Computed values

[PET-OMAD-S (machine-learned potential)] Al2CuRu(110) [P4/mmm, No. 123], 6.5 Å slab: surface energy σ = 1.8 J/m²